model 2 of the SiO2/Si(001) interface, Si atom (bonded to 1 O at 1.68 Å and 3 Si at 2.36 to 2.39 Å; 1.7 Å from the defect's centre; 2.5 Å into the Si from the interface) at a regular Si-Si bond with added 2 H (charge 0; 1.3 Å into the Si from the interface) in a stack / HSE06 (remark: one small model of the interface; atoms move off their sites; the named bond stays whole, and another breaks) / ground-state IAO charge of Si 0.46 e
HfSiO4 layer on the (001) surface of silicon, Si atom (bonded to 4 Si at 2.35 to 2.36 Å; 8.6 Å into the Si from the interface) in a stack / HSE06 (remark: one small model of the interface) / ground-state IAO charge of Si 0.00 e
SiO2 layer on the 4H-SiC(11-20) surface, Si atom (bonded to 3 O at 1.62 to 1.65 Å and 1 C at 1.84 Å; 0.6 Å into the amorphous SiO2 from the interface) in a stack / HSE06 (remark: one small model of the interface) / ground-state IAO charge of Si 1.65 e